DFT results

Task: estimate the ωB97M-V//ωB97X-D3(BJ) result for the gas-phase dissociation BCl(OEt)⁺ → BCl + OEt⁺ (rearranged) (remark: not checked against measurements).
Answer: fragmentation energy at 0 K 4.00 eV

Q: What does ωB97M-V//ωB97X-D3(BJ) give for the gas-phase dissociation AlCl(SMe)⁺ → Al(SMe)⁺ + Cl (remark: not checked against measurements)?
A: The fragmentation energy at 0 K is 4.31 eV.

Q: What does ωB97M-V//ωB97X-D3(BJ) give for gas-phase bond cleavage in FeF(CO)4⁻ yielding Fe(CO)4 + F⁻ (remark: not checked against measurements; the double hybrid and the other functionals disagree; a ground state's spin is unsure)?
A: The fragmentation energy at 0 K is 2.67 eV.

Q: What does ωB97M-V//ωB97X-D3(BJ) give for the gas-phase dissociation Ta(NtBu)(NEtMe)⁺ (rearranged) → Ta(NtBu)⁺ + NEtMe (remark: not checked against measurements; a ground state's spin is unsure; spin-contaminated)?
A: The fragmentation energy at 0 K is 4.68 eV.

Task: estimate the ωB97M-V//ωB97X-D3(BJ) result for the gas-phase dissociation MoCl3⁻ → MoCl2⁻ + Cl (remark: not checked against measurements).
Answer: fragmentation energy at 0 K 4.10 eV

Task: estimate the ωB97M-V//ωB97X-D3(BJ) result for the gas-phase dissociation Te(vinyl)Cl⁻ → Te(vinyl)⁻ + Cl (remark: not checked against measurements).
Answer: fragmentation energy at 0 K 2.31 eV

Q: What does ωB97M-V//ωB97X-D3(BJ) give for loss of CO⁺ from gaseous RuBr2(CO)3⁺ to leave neutral RuBr2(CO)2 (remark: not checked against measurements)?
A: The fragmentation energy at 0 K is 6.60 eV.

Task: estimate the ωB97M-V//ωB97X-D3(BJ) result for the gas-phase dissociation PhCN⁻ → C7H4N (SMILES N#Cc1[c]cccc1) + H⁻ (parent molecule: benzonitrile) (remark: not checked against measurements).
Answer: fragmentation energy at 0 K 4.21 eV

Task: estimate the ωB97M-V//ωB97X-D3(BJ) result for the gas-phase dissociation BMe2(NCO)⁻ → BMe2⁻ + NCO (remark: not checked against measurements; the ion is at best metastable).
Answer: fragmentation energy at 0 K 5.51 eV

Task: estimate the ωB97M-V//ωB97X-D3(BJ) result for the gas-phase dissociation AlMe2(SiCl3)⁻ → AlMe2 + SiCl3⁻ (remark: not checked against measurements).
Answer: fragmentation energy at 0 K 1.27 eV

Q: What does ωB97M-V//ωB97X-D3(BJ) give for the gas-phase F-loss channel [CH2FI]⁺ → [CH2I]⁺ + F (remark: not checked against measurements)?
A: The fragmentation energy at 0 K is 3.34 eV.

Q: What does ωB97M-V//ωB97X-D3(BJ) give for the gas-phase dissociation IF3⁻ → IF2⁻ + F (remark: not checked against measurements)?
A: The fragmentation energy at 0 K is 1.63 eV.

Task: estimate the ωB97M-V//ωB97X-D3(BJ) result for the gas-phase dissociation RhMe2⁻ → RhMe⁻ + CH3 (remark: not checked against measurements).
Answer: fragmentation energy at 0 K 2.35 eV

Q: What does ωB97M-V//ωB97X-D3(BJ) give for the reaction FeF2(CO)3⁺(g) → FeF2(CO)2⁺(g) + CO(g) (remark: not checked against measurements; a ground state's spin is unsure)?
A: The fragmentation energy at 0 K is 0.62 eV.

Q: What does ωB97M-V//ωB97X-D3(BJ) give for the reaction Ga(NCO)2⁺(g) → Ga(NCO)⁺(g) + NCO(g) (remark: not checked against measurements)?
A: The fragmentation energy at 0 K is 3.81 eV.

Q: What does ωB97M-V//ωB97X-D3(BJ) give for the gas-phase dissociation HfCl(NMe2)3⁺ → Hf(NMe2)3⁺ + Cl (remark: not checked against measurements)?
A: The fragmentation energy at 0 K is 3.49 eV.

Task: estimate the ωB97M-V//ωB97X-D3(BJ) result for the gas-phase unimolecular decomposition of the CrO2Cl(NH2) cation to CrO2(NH2) + Cl⁺ (remark: not checked against measurements; unsure, as CCSD(T) disagrees; the double hybrid and the other functionals disagree).
Answer: fragmentation energy at 0 K 5.53 eV

Q: What does ωB97M-V//ωB97X-D3(BJ) give for the gas-phase H-loss channel [WH2Cl]⁺ → [WHCl]⁺ + H (remark: not checked against measurements)?
A: The fragmentation energy at 0 K is 2.73 eV.

Task: estimate the ωB97M-V//ωB97X-D3(BJ) result for the gas-phase dissociation GeH2(thf)⁻ (in loosely held pieces) → GeH(thf) + H⁻ (thf: tetrahydrofuran) (remark: not checked against measurements).
Answer: fragmentation energy at 0 K 2.82 eV

Q: What does ωB97M-V//ωB97X-D3(BJ) give for the gas-phase reaction BrF⁻ → Br⁻ + F (remark: not checked against measurements)?
A: The fragmentation energy at 0 K is 1.60 eV.

Q: What does ωB97M-V//ωB97X-D3(BJ) give for the gas-phase dissociation AlMeI2⁺ → AlI2⁺ + CH3 (remark: not checked against measurements)?
A: The fragmentation energy at 0 K is 1.52 eV.

Task: estimate the ωB97M-V//ωB97X-D3(BJ) result for the gas-phase dissociation CH2ClBr⁻ (in loosely held pieces) → CH2Cl + Br⁻ (remark: not checked against measurements).
Answer: fragmentation energy at 0 K 0.32 eV

Q: What does ωB97M-V//ωB97X-D3(BJ) give for anion dissociation (MoOCl2⁻ → MoOCl⁻ + Cl, gas phase) (remark: not checked against measurements; a ground state's spin is unsure)?
A: The fragmentation energy at 0 K is 5.08 eV.

Task: estimate the ωB97M-V//ωB97X-D3(BJ) result for the gas-phase dissociation Ir(CO)3(NO)⁻ → Ir(CO)2(NO)⁻ + CO (remark: not checked against measurements).
Answer: fragmentation energy at 0 K 0.57 eV

Q: What does ωB97M-V//ωB97X-D3(BJ) give for the gas-phase F-loss channel [SiHF2]⁺ → [SiHF]⁺ + F (remark: not checked against measurements)?
A: The fragmentation energy at 0 K is 6.22 eV.

Q: What does ωB97M-V//ωB97X-D3(BJ) give for the gas-phase I-loss channel [HfI4]⁺ → [HfI3]⁺ + I (remark: not checked against measurements)?
A: The fragmentation energy at 0 K is 1.62 eV.

Q: What does ωB97M-V//ωB97X-D3(BJ) give for the gas-phase dissociation TiCpF⁻ → TiF + Cp⁻ (remark: not checked against measurements; a ground state's spin is unsure)?
A: The fragmentation energy at 0 K is 2.89 eV.

Task: estimate the ωB97M-V//ωB97X-D3(BJ) result for the gas-phase dissociation As(vinyl)⁺ → As + C2H3⁺ (remark: not checked against measurements).
Answer: fragmentation energy at 0 K 3.14 eV

Q: What does ωB97M-V//ωB97X-D3(BJ) give for the gas-phase dissociation Cu(NEtMe)⁺ → Cu + NEtMe⁺ (rearranged) (remark: not checked against measurements)?
A: The fragmentation energy at 0 K is 0.49 eV.

Q: What does ωB97M-V//ωB97X-D3(BJ) give for gas-phase bond cleavage in CH2I⁻ yielding CH2 + I⁻ (remark: not checked against measurements)?
A: The fragmentation energy at 0 K is 0.93 eV.

Q: What does ωB97M-V//ωB97X-D3(BJ) give for the gas-phase dissociation Mg(O2CH)⁺ → Mg + O2CH⁺ (rearranged) (remark: not checked against measurements)?
A: The fragmentation energy at 0 K is 4.11 eV.

Task: estimate the ωB97M-V//ωB97X-D3(BJ) result for the gas-phase dissociation AlMeI2⁺ → AlMeI + I⁺ (remark: not checked against measurements).
Answer: fragmentation energy at 0 K 4.74 eV